Calculated properties

With DFT-PBEsol, we obtain for HfZrTi2V2Ru2 in No. 115 (remark: not the ground state) a density of 8.790 g/cm³, a mean distance to the nearest neighbour of 2.733 Å, a lattice constant a of 4.472 Å, a lattice constant c of 6.322 Å and a mean distance from the V site to its 8 nearest neighbours of 2.738 Å.
With TASK, we obtain for Nb5Ag in No. 65 (+1.6% strain along the [001] axis, no transverse cell relaxation) a density of states within about 0.2 eV of the Fermi level of 0.863 states/eV per atom.
With SevenNet-0+D3(BJ) (machine-learned potential), we obtain for C4H7N3S2 in No. 14 (remark: doubtful: it relaxed to a cell whose proportions differ from the given one's by over 8%) a shear modulus (Hill average) of 4.83 GPa, a Young's modulus (Hill average) of 12.86 GPa and a Poisson's ratio (Hill average) of 0.330.
With DFT-HSE06, we obtain for YCsO2 in No. 194 a formation energy of -2.55 eV per atom.
Calculations on Na2SnF6 in P-31m with HSE12s yield a theoretical smallest direct gap of 8.336 eV.
Calculations on Pd6CoAl2 in Fmmm (-2% biaxial strain in the (001) plane) with DFT-PBEsol yield a magnetic moment of 0.23 μB per atom.
Calculations on Hf6NO in No. 148 with optB88-vdW yield a density of states within about 0.2 eV of the Fermi level of 0.521 states/eV per atom.
With DFT (LDA), we obtain for ZrNb2Si2C5 in No. 156 (remark: doubtful: it includes the strain energy of another functional's geometry) a formation energy of 0.09 eV per atom.